DFT results

decomposition of surface-bound CH2CH to surface-bound C2H2 and hydrogen adatom on Ni(111); RPBE//rev-vdW-DF2; forward barrier E_a,fwd, referenced to the adsorbed reactant 0.35 eV
the gas-phase dissociation NClBr⁻ (in loosely held pieces) → NCl⁻ + Br; ωB97M-V//ωB97X-D3(BJ) (remark: not checked against measurements); ΔE of dissociation at 0 K 2.97 eV
a-SiO2 (4.1 OH/nm²), reaction MoF6 → MoF5* + F* at a full inhibitor layer of acetylacetone (enol) (bound by Hacac → C5H7O2* + H*; 0.7 per nm²), 1.45 nm² periodic slab, gas held at 10 Pa; transition-state theory on HSE06-D3(BJ)//r2SCAN+rVV10 (remark: not checked against measurements; from a constrained structure, not a true saddle; one patch of a glass that a learned potential made; the slab has a lower form; with estimated vibrations); base-10 logarithm of the unimolecular rate constant from the adsorbed state in s⁻¹ at 400 °C 4.4
CsCl-type GaRu, structure optimized with r2SCAN; r2SCAN + Boltzmann transport with a constant mean free path (remark: not checked against measurements); orbital contribution to the transverse MR ratio (3-axis avg., B·λ = 100 T·nm) 0.34 %; orbital contribution to the transverse MR ratio (3-axis avg., B·λ = 1000 T·nm) 12 %; three-axis-averaged longitudinal orbital magnetoresistance at Bλ = 100 T·nm 0.11 %; three-axis-averaged longitudinal orbital magnetoresistance at Bλ = 1000 T·nm 2.1 %
amorphous indium gallium zinc oxide with an atomic ratio of In:Ga:Zn = 2:1:2, O atom (bonded to 1 Ga and 3 Zn; 3.50 Å from the defect) at interstitial H (charge -1; as H on metal; nearest metals Zn at 1.6 Å, Zn at 1.7 Å, Ga at 2.8 Å, Zn at 3.3 Å and Ga at 3.3 Å); HSE06 on r2SCAN geometries (remark: such values missed their lab check; a learned potential made the glass; usually not the lowest form at this charge); C_Q(¹⁷O) 4.06 MHz
HfO2/SiO2 gate stack on Si0.75Ge0.25(001) biaxially strained to Si, Si atom (bonded to 1 O at 1.65 Å and 3 Si at 2.38 to 2.50 Å; 1.3 Å from the defect's centre; 0.4 Å into the Si0.75Ge0.25 from the Si0.75Ge0.25/SiO2 interface at the channel's upper face) at an O vacancy (charge 0; at the Si0.75Ge0.25/SiO2 interface at the channel's upper face) in a stack; PBEsol ΔSCF on HSE06 geometries (remark: atoms' shifts narrowly missed their lab check; one small model of the interface; the alloy is an ordered stand-in; the frozen core made Si's shifts 12% too large in test molecules); Si 2p CLS vs. the same atom with the defect absent -0.57 eV; ΔE_B^initial(Si 2p) vs. the same atom without the defect -0.15 eV; Si 2p ΔBE, final-state part (with defect minus without, same atom) -0.42 eV
4H-SiC [No. 186], pair made of phosphorus replacing silicon and interstitial hydrogen, Si k-site, spin moment 0 μB at q = +2, 1 μB at q = +1, not the ground-state structure at q = +1 but a metastable one; HSE06 (remark: one charge is never the lowest (negative U); it has rearranged away from the named sites; the pair isn't bound at some charges); (2+/+) thermodynamic transition level above the valence band edge 2.25 eV; (2+/+) thermodynamic transition level below the conduction band edge 0.89 eV
amorphous indium gallium zinc oxide with an atomic ratio of In:Ga:Zn = 1:2:1, Ga atom (bonded to 4 O; 3.46 Å from the defect) at interstitial H (charge -1; as H on metal; nearest metals Zn at 1.8 Å, In at 1.9 Å, Zn at 2.8 Å, Ga at 3.0 Å and Zn at 3.2 Å); LAK on r2SCAN geometries (remark: such values missed their lab check; a learned potential made the glass; usually not the lowest form at this charge; includes a lasting rearrangement of the glass; the sign means little, as η is near 1); ⁷¹Ga quadrupole coupling constant (C_Q) 21.1 MHz
gaseous NCl3, name: nitrogen trichloride; ωB97X-D3(BJ); central atom–ligand distance d(N–Cl) 1.735 Å; θ(Cl–N–Cl) 108 degrees
gaseous MoCl2(NH2)⁺, triplet, cation of: amidodichloromolybdenum; r2SCAN-D4//ωB97X-D3(BJ) (remark: the singlet is spin-contaminated, so the true gap is probably about twice this); singlet–triplet splitting ΔE_ST (singlet minus triplet, no ZPE) 0.23 eV
a-InGaZnO4 model prepared by cooling at 3 K/ps, In atom (bonded to 5 O; to 4 O without the defect; 3.44 Å from the defect) at an O vacancy (charge +2; the missing O was bonded to 2 Ga and 2 Zn; nearest metals Ga at 2.1 Å, Zn at 2.2 Å, Zn at 2.3 Å, Ga at 2.3 Å and In at 3.4 Å); HSE06 on r2SCAN geometries (remark: such values missed their lab check, which had only other elements; a learned potential made the glass); ¹¹⁵In quadrupole coupling C_Q (eQV_zz/h) -281 MHz
β-Si3N4(0001) surface terminated with 6.0 OH nm⁻² and 6.0 NH nm⁻², reaction O-H* + MoO2Cl2 → O-MoO2Cl* + HCl at a full inhibitor layer of bis(dimethylamino)dimethylsilane (bound by SiMe2(NMe2)2 + H* → SiC4H12N* + C2H7N; 2.0 per nm²), less one molecule per cell,, 1.50 nm² periodic slab, gas held at 10 Pa; transition-state theory on r2SCAN+rVV10 (remark: not checked against measurements; the slab has a lower form; with estimated vibrations); lg(k_des/s⁻¹) for gaseous product desorption, T = 400 °C 11.0; log10 of the probability of reaction per gas-surface collision at 400 °C -4.7